First-principles data

ZnSe (F-43m) with Li on 1.56% of the Zn sites (3.4×10²⁰ cm⁻³), periodic array of neutral dopants, at the undoped r2SCAN lattice, no spin-orbit coupling
functional: TASK on r²SCAN geometries
remark: the same calculation in HSE06 missed its lab check
computed energy gap change due to doping, between the band edges of host character: 0.013 eV

gas-phase oxidative addition of N₂H₄ to Ir(CH₂CHCH₂)(CO)₃ to form Ir(CH₂CHCH₂)(NH₂)₂(CO)₃
functional: ωB97M-V//ωB97X-D3(BJ)
remark: this method missed its lab check on transition metals' reaction enthalpies
ΔH of reaction at 298 K: -23.6 kJ mol⁻¹
reaction Gibbs free energy (T = 100 °C, p = 1 bar): 34.7 kJ mol⁻¹
reaction Gibbs free energy (T = 200 °C, p = 1 bar): 50.1 kJ mol⁻¹
reaction Gibbs free energy (T = 300 °C, p = 1 bar): 65.1 kJ mol⁻¹
reaction Gibbs free energy (T = 400 °C, p = 1 bar): 79.9 kJ mol⁻¹

ligand detachment from adsorbed Ir(cyclo[C(CH₂)CHCHCHCH])(cod) to form Ir(cod)* and cyclo[C(CH₂)CHCHCHCH]* on Ir(211), cod: 1,5-cyclooctadiene
functional: harmonic transition-state theory on rev-vdW-DF2
remark: this method missed its lab check on barriers; an adsorbate's ring lies on the surface, and has nearly left its metal
log10 of the forward rate coefficient in s⁻¹ at 200 °C: 9.6
log10 of the forward rate coefficient in s⁻¹ at 300 °C: 10.2
log10 of the forward rate coefficient in s⁻¹ at 400 °C: 10.7

In-Ga-O in the amorphous phase (In:Ga at. ratio 1:5), O atom (bonded to 3 Ga; 2.98 Å from the defect) at an O vacancy holding two H (charge +2; as one H on metal and a hydroxyl; the missing O was bonded to 1 In and 2 Ga; nearest metals Ga at 1.8 Å, Ga at 1.9 Å, In at 2.5 Å, Ga at 3.2 Å and Ga at 3.6 Å)
functional: HSE06 on r²SCAN geometries
remark: such values missed their lab check; a learned potential made the glass; the sign means little, as η is near 1
¹⁷O quadrupole coupling C_Q (eQV_zz/h): -5.04 MHz